Simulation summary

Crystal; Space group; Case; Method; Remark; Result; experimental value
Ba9In4; #87; -; DFT (PBEsol); -; volume 42.6 A^3/atom; -
D019 MoIr3; -; Fe atom occupying an Ir lattice site (Fe_Ir), 1/18 substitution; HSE06 hybrid DFT; -; "density of electronic states g(E) within roughly 0.4 eV on either side of the Fermi level 0.435 states/eV per atom; spin polarization near the Fermi level -1.60 %; M_tot per cell 1.665 μB; largest on-site spin moment 3.151 μB"; -
LaCu3Ge2; #194; -; HSE12; -; density of electronic states g(E) within roughly 0.4 eV on either side of the Fermi level 0.293 states/eV per atom; -
Tl3SeF(010) surface; #11; slab thickness = 4.2 Å; r2SCAN meta-GGA; -; electron affinity 2.07 eV; -
CaZn2Sn2; #129; neutral vacant Zn site (Va_Zn) (5-fold site), relative to the pure elements, supercell of 30 atoms; r2SCAN meta-GGA; doubtful; formation energy E_f -0.01 eV; -
CrRu2Zn; #123; -; r2SCAN meta-GGA; -; formation energy 0.05 eV atom⁻¹; -
TiPtS2Se2; #6; Sb atom occupying a Se lattice site (Sb_Se) (next to 1 Pt and 2 Ti), 1/8 substitution; optB88-vdW; -; calculated energy gap between occupied and unoccupied states 0.000 eV; -
IrRhZn4Si2; P-6m2; -; PET-MAD-S 1.6 (machine-learned potential); -; K_0 143 GPa; -
Ag4Zn2Ga5(001) surface; #12; slab thickness = 12.6 Å; r2SCAN meta-GGA; doubtful; density of electronic states g(E) within roughly 0.2 eV on either side of the Fermi level 0.264 states/eV per atom; -
WTi2VC4(11-20) surface; #160; slab thickness = 7.5 Å; HSE12s; -; density of electronic states g(E) within roughly 0.2 eV on either side of the Fermi level 0.256 states/eV per atom; -
Mg14InBi; P4/mmm; neutral Mg interstitial, 32-atom cell, from the pure elements; AM05; doubtful: it includes the strain energy of another functional's geometry; formation energy E_f 2.01 eV; -
RuO2; P42/mnm; C substituting for O, 1 in 16; r2SCAN meta-GGA; -; energy of substitution 4.02 eV; -
Hf2Fe2Zn; #127; neutral vacant Hf site (Va_Hf), 30-atom supercell; PBEsol+DMFT; -; "largest long-lived d-shell local moment in the paramagnetic state 2.522 μB; maximum equal-time d-shell moment 2.731 μB"; -
Fr5HF4(110) surface; #87; slab thickness = 13.7 Å; HSE12+SOC; -; calculated band gap 3.27 eV; -
Li2PdI6; -; K atom occupying a Li lattice site (K_Li) in a sheet, 1/8 substitution; r²SCAN+rVV10; -; VBM depth below vacuum 6.50 eV; -
Au3AgIn5; #119; -; PET-OMat-S (machine-learned potential); -; "polycrystalline shear modulus in the Voigt-Reuss-Hill approximation 13.42 GPa; VRH Young's modulus 37.17 GPa; C11 76.32 GPa; C12 38.65 GPa; C13 45.40 GPa; C33 71.63 GPa"; -
SrSeO3; #62; Sb atom occupying a Se lattice site (Sb_Se), with 25% antimony; r2SCAN meta-GGA; doubtful; calculated widest DOS gap near the Fermi level E_F 1.793 eV; -
VWRh6; P-6m2; Nb substituting for V, 1 in 6; PET-OMat-S (machine-learned potential); -; energy of substitution -0.44 eV; -
MgYScAl; F-43m; neutral Al-on-Y antisite, 32-atom cell; r2SCAN meta-GGA; -; "average outward movement of the atoms coordinating the defect site -0.165 angstrom; displacement d_max of the most displaced host atom 0.166 angstrom"; -
UPbO4; #57; S atom occupying an O lattice site (S_O) (2-fold site), with 3.12% sulfur; HSE06 hybrid DFT; -; "calculated widest DOS gap near the Fermi level E_F 2.995 eV; calculated energy gap between occupied and unoccupied states 2.995 eV"; -
rock-salt InP; Fm-3m; Ta substituting for In, 1 in 16; r2SCAN meta-GGA; -; "a-axis lattice constant 5.490 angstrom; mean distance between the dopant and its 6 nearest neighbours 2.596 angstrom; volume change per atom -0.202 %"; -
HgAl2SeTe3; #1; neutral Se antisite on the Te site (Se_Te) (site 1 of 3), 35-atom supercell; HSE06 hybrid DFT; -; "average outward movement of the atoms coordinating the defect site -0.099 angstrom; displacement d_max of the most displaced host atom 0.141 angstrom"; -
Pb4F7I; #63; neutral vacant F site (Va_F) (11-fold site), 24-atom supercell; DFT (PBEsol); -; "calculated widest DOS gap near the Fermi level E_F 2.078 eV; calculated energy gap between occupied and unoccupied states 0.154 eV"; -
MoReS4; #7; -; optB88-vdW; -; volume 18.2 A^3/atom; -
Cd2HgO3(11-20) surface; #166; slab thickness = 5.1 Å; r²SCAN+rVV10; -; VBM depth below vacuum 5.28 eV; -
In2Te4S; #12; -; PET-MAD-S 1.6+D3(BJ) (machine-learned potential); -; "polycrystalline shear modulus in the Voigt-Reuss-Hill approximation 11.57 GPa; VRH Young's modulus 29.55 GPa; highest zone-center phonon frequency of the computed cell 215.1 cm^-1; ν (Hill average) 0.277"; -
BaCuSbSe3; #11; -; MACE-MPA-0 (machine-learned potential); -; formation energy -0.84 eV atom⁻¹; -
hexagonal WO3; P6/mmm; Mn substituting for W, 1 in 6; HSE06 hybrid DFT; -; "calculated widest DOS gap near the Fermi level E_F 0.830 eV; M_tot per cell 1 μB; largest on-site spin moment 2.825 μB"; WO3 (hexagonal, P6/mmm): optical gap = 3.17 eV (nanostructure, hydrothermal nanosheet film grown with 20% ethanol, UV-Vis Tauc plot)
Y5Sb3; #193; In atom occupying a Sb lattice site (In_Sb), 1/12 substitution; OFR2; doubtful: it includes the strain energy of another functional's geometry; energy of substitution 1.31 eV; -
Zr6PtPd; I4/mmm; (100) surface, 11.7 Å film; r2SCAN meta-GGA; -; work function φ 3.79 eV; -
epsilon-Ti2N; -; Hf atom occupying a Ti lattice site (Hf_Ti), with 6.25% hafnium; DFT (PBEsol); -; density of electronic states g(E) within roughly 0.4 eV on either side of the Fermi level 0.504 states/eV per atom; -
Ba2TaNbO6; Fm-3m; -; DFT (PBEsol); -; "ν (Hill average) 0.273; longitudinal sound velocity v_l (polycrystalline) 6.391 km s⁻¹; v_t (polycrystal) 3.569 km s⁻¹; Debye temperature from elastic wave velocities 494.5 K"; -